The reaction N-H* + SiCl4 → N-SiCl3* + HCl on amorphous Si3N4 with 4.3 NH2 and 4.3 NH per nm² (1.16 nm² cell, gas at 10 Pa) was studied in transition-state theory on r²SCAN+rVV10 (remark: this method missed its lab check on sticking probabilities; a lower path may exist; an adduct forms first, over the path's highest saddle; includes a surface proton's move; its edge-sharing tetrahedra may be unusually reactive; one patch of a glass that a learned potential made; the adsorbed by-product has given its proton to another atom; the slab has a lower form), where its log10 of the net rate per site in s⁻¹, ignoring competing reactions (150 °C) equals 1.6, its log10 of the net rate per site in s⁻¹, ignoring competing reactions (250 °C) equals 1.3, its log10 of the net rate per site in s⁻¹, ignoring competing reactions (350 °C) equals 1.1 and its log10 of the net rate per site in s⁻¹, ignoring competing reactions (450 °C) equals 1.0.

Within optB88-vdW//r²SCAN+rVV10, the reaction O-H* + Hf(MeCp)2Me2 → O-Hf(MeCp)Me2* + MeCpH (Hf(MeCp)2Me2 = dimethylbis(methylcyclopentadienyl)hafnium) on amorphous MoO3 slab with a surface OH density of 4.1 per nm², modeling the native oxide on molybdenum (1.46 nm² cell) (remark: r2SCAN+rVV10 missed its lab check on barriers; from a constrained structure, not a true saddle; one patch of a glass that a learned potential made) is found to have an activation barrier (from the adsorbed state) of 0.77 eV and a transition-state energy (relative to the separated reactants) of -0.37 eV.

The reaction MoCl5 → MoCl4* + Cl* at a full inhibitor layer of butylphosphonic acid (bound by BuPO3H2 + OH* → PC4H10O3* + H2O; 1.4 per nm²) on amorphous WO3 with an OH density of 4.1 nm⁻², as a model of native W oxide (1.46 nm² cell, gas at 10 Pa) was studied in transition-state theory on optB88-vdW//r²SCAN+rVV10 (remark: not checked against measurements; from a constrained structure, not a true saddle; one patch of a glass that a learned potential made; the top may be a constrained point on the way into the layer; with estimated vibrations), where its log10 of the rate constant of the reaction from the adsorbed state in s⁻¹ (400 °C) equals 8.6.

Within transition-state theory on r²SCAN+rVV10, tricarbonyl(trimethylenemethane)ruthenium adsorbed on a full inhibitor layer of 3-hexyne (bound by hexyne → C6H9* + ½ H2; 3.0 per nm²), less one molecule per cell, on bare platinum(111) (1.67 nm² cell) (remark: not checked against measurements; it binds more strongly between the inhibitors; rates may be too high at low temperature; with estimated vibrations) is found to have a Arrhenius activation energy of molecular desorption (250 °C) of 0.68 eV, a log10 of the prefactor of molecular desorption in s⁻¹ (250 °C) of 18.9, a log10 of the rate constant of molecular desorption in s⁻¹ (150 °C) of 10.8 and a log10 of the rate constant of molecular desorption in s⁻¹ (250 °C) of 12.3.

Within transition-state theory on r²SCAN+rVV10, the reaction HfCp2Me2 → C12H15Hf* + H* (by C-H scission; HfCp2Me2 = bis(cyclopentadienyl)dimethylhafnium) at a full inhibitor layer of bis(dimethylamino)dimethylsilane (bound by SiMe2(NMe2)2 → SiC6H17N2* + ½ H2; 1.9 per nm²), less one molecule per cell, on bare Ru(0001) (1.57 nm² cell, gas at 10 Pa) (remark: not checked against measurements; with estimated vibrations) is found to have a Arrhenius activation energy of the reaction from the adsorbed state (250 °C) of 0.49 eV, a log10 of the prefactor of the reaction from the adsorbed state in s⁻¹ (250 °C) of 13.1, a log10 of the rate constant of the reaction from the adsorbed state in s⁻¹ (250 °C) of 8.4, a log10 of the reverse rate constant in s⁻¹ (250 °C) of 4.1 and a log10 of the reaction probability per collision (250 °C) of 0.0.

The reaction MoCl5 → MoCl5* (between the inhibitors) at a full inhibitor layer of butanethiol (bound by BuSH → C4H9S* + ½ H2; 6.1 per nm²), less one molecule per cell, on bare W(110) (1.48 nm² cell) was studied in r²SCAN+rVV10 (remark: not checked against measurements; the adsorbed precursor is ionized, so this holds only at about one per cell; the inhibitors move aside, over an unknown barrier; the reference layer relaxed to a lower form; the top may be a constrained point on the way into the layer), where its activation barrier (from the adsorbed state) equals 0.56 eV.

Within ωB97M-V//r²SCAN+rVV10, (cyclopentadienyl)tris(dimethylamido)hafnium adsorbed on a full inhibitor layer of 1,2,4-triazole (bound by triazole + OH* → C2H2N3* + H2O; 4.2 per nm²), less one molecule per cell, on amorphous HfO2 surface with an OH density of 6.7 nm⁻² (1.19 nm² cell) (remark: not checked against measurements; one patch of a glass that a learned potential made) is found to have a molecular adsorption energy (negative if bound) of -1.10 eV.

The reaction [C5H4N]* + Ru(tmm)(CO)3 → [C5H4N]Ru(tmm)(CO)2* + CO (Ru(tmm)(CO)3 = tricarbonyl(trimethylenemethane)ruthenium) at a full inhibitor layer of pyridine (bound by pyridine → C5H4N* + ½ H2; 4.7 per nm²) on bare copper(111) (1.48 nm² cell, gas at 10 Pa) was studied in transition-state theory on optB88-vdW//r²SCAN+rVV10 (remark: not checked against measurements; from a constrained structure, not a true saddle; the final products' energy is unknown; with estimated vibrations), where its log10 of the net rate per site in s⁻¹, ignoring competing reactions (150 °C) equals -29.6, its log10 of the net rate per site in s⁻¹, ignoring competing reactions (250 °C) equals -24.2 and its log10 of the net rate per site in s⁻¹, ignoring competing reactions (350 °C) equals -20.4.

The reaction MoCl5 → MoCl4* + Cl* at a full inhibitor layer of aniline (bound by aniline + OH* → C6H6N* + H2O; 3.3 per nm²), less one molecule per cell, on hydroxylated (0001) surface of hexagonal La2O3 with 10.0 OH groups per nm² (1.20 nm² cell, gas at 10 Pa) was studied in transition-state theory on rev-vdW-DF2//r²SCAN+rVV10 (remark: not checked against measurements; a product has no bond to the surface, and might desorb; a surface atom is drawn up, over an unknown barrier; from a constrained structure, not a true saddle; other bonds change too; the slab has a lower form; the surface has many forms, and lower ones may exist; with estimated vibrations), where its log10 of the reverse rate constant in s⁻¹ (400 °C) equals 7.0.

The reaction CoCp2 → C10H9Co* + H* (by C-H scission; CoCp2 = bis(cyclopentadienyl)cobalt) at a full inhibitor layer of acetic acid (bound by AcOH → C2H3O2* + ½ H2; 6.8 per nm²), less one molecule per cell, on bare cobalt(0001) (1.47 nm² cell, gas at 10 Pa) was studied in transition-state theory on rev-vdW-DF2//r²SCAN+rVV10 (remark: not checked against measurements; assumes that the H is carried off; its electronic state is in doubt; the inhibitors move aside, over an unknown barrier; with estimated vibrations), where its log10 of the net rate per site in s⁻¹, ignoring competing reactions (150 °C) equals -5.9, its log10 of the net rate per site in s⁻¹, ignoring competing reactions (250 °C) equals -5.0 and its log10 of the net rate per site in s⁻¹, ignoring competing reactions (350 °C) equals -4.4.

Within transition-state theory on r²SCAN+rVV10, the reaction Ru(acac)2(CO)2 → C12H13O6Ru* + H* (by C-H scission, with the H going to the surface's N; Ru(acac)2(CO)2 = bis(acetylacetonato)dicarbonylruthenium) at a full inhibitor layer of aniline (bound by aniline → C6H6N* + ½ H2; 4.5 per nm²) on clean TiN(100) (1.78 nm² cell, gas at 10 Pa) (remark: not checked against measurements; from a constrained structure, not a true saddle; with estimated vibrations) is found to have a Arrhenius activation energy of the reaction from the adsorbed state (250 °C) of 3.95 eV, a log10 of the prefactor of the reaction from the adsorbed state in s⁻¹ (250 °C) of 9.7, a log10 of the rate constant of the reaction from the adsorbed state in s⁻¹ (250 °C) of -28.4 and a log10 of the reaction probability per collision (250 °C) of -42.1.

Within HSE06-D3(BJ)//r²SCAN+rVV10 with a ωB97M-V cluster correction, the reaction O-H* + MoCl5 → O-MoCl4* + HCl on Si(100)-2×1 fully covered by H–Si–Si–OH dimers with the same orientation along the row (1.18 nm² cell) (remark: not checked against measurements; other bonds change too) is found to have a reaction energy (from the separated reactants to the adsorbed products) of -1.30 eV, a reaction energy (from the separated reactants to the separated products) of -1.00 eV and a desorption energy of the gaseous product of 0.31 eV.

Within transition-state theory on rev-vdW-DF2//r²SCAN+rVV10, the reaction O-H* + MoO2Cl2 → O-MoO2Cl* + HCl at a full inhibitor layer of acetylacetone (enol) (bound by Hacac + OH* → C5H7O2* + H2O; 3.6 per nm²), less one molecule per cell, on amorphous Al2O3 surface with an OH density of 7.2 nm⁻² (1.11 nm² cell, gas at 10 Pa) (remark: not checked against measurements; from a constrained structure, not a true saddle; one patch of a glass that a learned potential made; the slab has a lower form; the top may be a constrained point on the way into the layer; with estimated vibrations) is found to have a Arrhenius activation energy of the reaction from the adsorbed state (400 °C) of 0.27 eV, a log10 of the rate constant of the reaction from the adsorbed state in s⁻¹ (400 °C) of 9.3 and a log10 of the reaction probability per collision (400 °C) of -6.0.

Within rev-vdW-DF2//r²SCAN+rVV10, the reaction O-H* + HfCl4 → O-HfCl3* + HCl at a full inhibitor layer of 3-hexyne (bound by hexyne + H* → C6H11*; 2.8 per nm²) on Cu2O(100) with 5.6 bridging OH per nm² (a model of copper's native oxide) (1.43 nm² cell) (remark: not checked against measurements; a higher saddle may lie on the way; an unconfirmed saddle) is found to have a transition-state energy (relative to the separated reactants) of -0.07 eV, an activation barrier (from the adsorbed state) of 0.76 eV and a shift of the transition-state energy by the inhibitor (inhibited less uninhibited surface, each at its best site) of 0.45 eV.

The reaction O-H* + Ru(acac)2(CO)2 → O-Ru(acac)(CO)2* + Hacac (Ru(acac)2(CO)2 = bis(acetylacetonato)dicarbonylruthenium) at a full inhibitor layer of acetic acid (bound by AcOH + OH* → C2H3O2* + H2O; 0.7 per nm²) on SiOCH model surface of methylated a-SiO2 (2.8 Si-CH3/nm², 1.4 OH/nm²) (1.45 nm² cell) was studied in optB88-vdW//r²SCAN+rVV10 (remark: not checked against measurements; one patch of a glass that a learned potential made; the slab may have a lower form), where its reaction energy (from the separated reactants to the adsorbed products) equals 0.24 eV and its reaction energy (from the separated reactants to the separated products) equals 1.32 eV.

Within r²SCAN+rVV10, tricarbonyl(trimethylenemethane)ruthenium adsorbed on a full inhibitor layer of butanethiol (bound by BuSH → C4H9S* + H*; 4.4 per nm²) on bare NiSi(010) slab cut from the Pnma cell with b as its shortest edge (1.13 nm² cell) (remark: the slab has a lower form) is found to have a shortest distance from the molecule's H to an inhibitor's H of 2.24 Å, a height of the precursor's Ru above the undisturbed layer's top heavy atom of 1.4 Å and a net Bader charge of the adsorbed molecule of -0.02 e.

The reaction C5H13O2Si* + H2 → C5H14O2Si + H* at a full inhibitor layer of trimethoxy(propyl)silane (bound by Si(nPr)(OMe)3 → SiC5H13O2* + CH2O* + ½ H2; 2.0 per nm²) on bare molybdenum(110) (1.54 nm² cell, gas at 10 Pa) was studied in transition-state theory on optB88-vdW//r²SCAN+rVV10 (remark: r2SCAN+rVV10 missed its lab check on layers' densities and losses; with estimated vibrations), where its Arrhenius activation energy of desorption of the gaseous product (250 °C) equals 1.56 eV and its log10 of the rate constant of desorption of the gaseous product in s⁻¹ (250 °C) equals 6.1.

H2 adsorbed on hydroxylated monoclinic ZrO2(-111), with 4.5 bridging OH per nm², carrying the product of Mo(C6H6)2 → Mo(C6H6)* + C6H6 (1.33 nm² cell) was studied in HSE06-D3(BJ)//r²SCAN+rVV10 (remark: not checked against measurements; the precursor's own reaction is doubtful), where its molecular adsorption energy (negative if bound) equals -0.14 eV.

Tetrakis(ethylmethylamido)hafnium adsorbed on clean NiAl(110) (0.92 nm² cell) was studied in r²SCAN+rVV10 (remark: not checked against measurements; crowded by its periodic images), where its molecular adsorption energy (negative if bound) equals -2.20 eV.

Within r²SCAN+rVV10, the reaction Ge-H* + PH2(tBu) → Ge-PH(tBu)* + H2 (PH2(tBu) = (tert-butyl)phosphine) on 2×1-reconstructed Ge(100) with both atoms of each dimer terminated by one H apiece (1.28 nm² cell) is found to have a H-H distance at the transition state (a bond that the reaction forms) of 1.09 Å, a P-Ge distance at the transition state (a bond that the reaction forms) of 2.61 Å, a Ge-H distance at the transition state (a bond that the reaction breaks) of 1.86 Å, a P-H distance at the transition state (a bond that the reaction breaks) of 1.60 Å and a lower bound on the transition state's imaginary frequency of 1176 cm-1.

Within rev-vdW-DF2//r²SCAN+rVV10, the reaction Si3H8 → SiH2(SiH3)* + SiH3* on bare Si0.5Ge0.5(100), with buckled dimers (p(2×2)) (1.22 nm² cell) (remark: not checked against measurements; one random arrangement of the alloy) is found to have a reaction energy (from the separated reactants to the adsorbed products) of -2.10 eV.

Within RPBE//r²SCAN+rVV10, the reaction HfCp(NMe2)3 → Hf(C5H5)(NMe2)2* + NMe2* (HfCp(NMe2)3 = (cyclopentadienyl)tris(dimethylamido)hafnium) on bare W-terminated (0001) WC (0.88 nm² cell) (remark: r2SCAN+rVV10 missed its lab check on barriers; crowded by its periodic images) is found to have an activation barrier (from the adsorbed state) of 0.97 eV and a transition-state energy (relative to the separated reactants) of 1.35 eV.